DFT results

According to r2SCAN meta-GGA, Al-substituting Mg at the [001] symmetric tilt Σ5 (310) grain boundary in CsCl-type IrAl (Al substitutional site, 1.3 Å off the boundary plane, 1 solute/0.85 nm²) (remark: not checked against measurements) has a bulk-to-segregation-site energy difference for the solute, substitutional in bulk IrAl as reference (negative = exothermic segregation) of 0.29 eV.